With transition-state theory on r2SCAN+rVV10, we obtain for RuO4 adsorbed on a full inhibitor layer of methanesulfonic acid (bound by MeSO3H + OH* → CH3SO3* + H2O; 3.4 per nm²), less one molecule per cell, on OH-terminated amorphous SiO2 (4.1 OH nm⁻²) (surface cell area 1.45 nm², p = 10 Pa) (remark: not checked against measurements; one patch of a glass that a learned potential made; the slab has a lower form; with estimated vibrations) a log10 of the equilibrium fractional coverage of the molecular (non-dissociated) precursor state at 250 °C, ignoring its reactions of -6.3.
With transition-state theory on optB88-vdW//r2SCAN+rVV10, we obtain for HfCl4 adsorbed on a full inhibitor layer of isopropanol (bound by iPrOH → C3H7O* + ½ H2; 3.8 per nm²) on clean Ru(0001) (surface cell area 1.57 nm², p = 10 Pa) (remark: not checked against measurements; it binds more strongly between the inhibitors; rates may be too high at low temperature; with estimated vibrations) a log10 of the equilibrium fractional coverage of the molecular (non-dissociated) precursor state at 250 °C, ignoring its reactions of -8.5.
Calculations on bis(ethylbenzene)molybdenum adsorbed on clean Mo(110) (surface cell area 1.12 nm², p = 10 Pa) with transition-state theory on optB88-vdW//r2SCAN+rVV10 (remark: not checked against measurements; a structure isn't fully relaxed; crowded by its periodic images; the adsorbed molecule has a nearly broken bond) yield a log10 of the equilibrium fractional coverage of the molecular (non-dissociated) precursor state at 250 °C, ignoring its reactions of 0.0.
Calculations on MoO2Cl2 adsorbed on a full inhibitor layer of 1,2,4-triazole (bound by triazole + OH* → C2H2N3* + H2O; 2.7 per nm²), less one molecule per cell, on OH-terminated amorphous Al2O3 (7.2 OH nm⁻²) (surface cell area 1.11 nm², p = 10 Pa) with transition-state theory on HSE06-D3(BJ)//r2SCAN+rVV10 (remark: not checked against measurements; one patch of a glass that a learned potential made; the slab has a lower form; with estimated vibrations) yield a log10 of the equilibrium fractional coverage of the molecular (non-dissociated) precursor state at 400 °C, ignoring its reactions of -1.3.
With transition-state theory on r2SCAN+rVV10, we obtain for MoOF4 adsorbed on a-Si3N4 with an areal density of 4.3 per nm² for NH2 and 4.3 per nm² for NH (surface cell area 1.16 nm², p = 10 Pa) (remark: not checked against measurements; an electron probably moves on adsorption; one patch of a glass that a learned potential made; the slab has a lower form) a log10 of the equilibrium fractional coverage of the molecular (non-dissociated) precursor state at 250 °C, ignoring its reactions of -0.1.
Calculations on (cyclopentadienyl)tris(dimethylamido)hafnium adsorbed on a full inhibitor layer of butyl(dimethylamino)dimethylsilane (bound by SiMe2(nBu)(NMe2) → SiC8H20N* + ½ H2; 1.3 per nm²) on clean Cu(111) (surface cell area 1.48 nm², p = 10 Pa) with transition-state theory on optB88-vdW//r2SCAN+rVV10 (remark: not checked against measurements; with estimated vibrations) yield a log10 of the equilibrium fractional coverage of the molecular (non-dissociated) precursor state at 250 °C, ignoring its reactions of -5.1.
With transition-state theory on rev-vdW-DF2//r2SCAN+rVV10, we obtain for MoCl5 adsorbed on a full inhibitor layer of acetylacetone (enol) (bound by Hacac + OH* → C5H7O2* + H2O; 3.3 per nm²), less one molecule per cell, on OH-terminated amorphous HfO2 (6.7 OH nm⁻²) (surface cell area 1.19 nm², p = 10 Pa) (remark: not checked against measurements; one patch of a glass that a learned potential made; with estimated vibrations) a log10 of the equilibrium fractional coverage of the molecular (non-dissociated) precursor state at 400 °C, ignoring its reactions of -8.2.
Calculations on (cyclopentadienyl)tris(dimethylamido)hafnium adsorbed on a full inhibitor layer of butylphosphonic acid (bound by BuPO3H2 → PC4H10O3* + ½ H2; 5.4 per nm²) on bare W(110) (1.48 nm² cell, gas at 10 Pa) with transition-state theory on rev-vdW-DF2//r2SCAN+rVV10 (remark: not checked against measurements; with estimated vibrations) yield a log10 of the equilibrium fractional coverage of the molecular (non-dissociated) precursor state at 250 °C, ignoring its reactions of -10.3.
With transition-state theory on optB88-vdW//r2SCAN+rVV10, we obtain for MoO2Cl2 adsorbed on a full inhibitor layer of bis(dimethylamino)dimethylsilane (bound by SiMe2(NMe2)2 → SiC4H12N* + C2H6N*; 1.1 per nm²) on clean (100)-oriented TiN surface (surface cell area 1.78 nm², p = 10 Pa) (remark: not checked against measurements; with estimated vibrations) a log10 of the equilibrium fractional coverage of the molecular (non-dissociated) precursor state at 400 °C, ignoring its reactions of 0.0.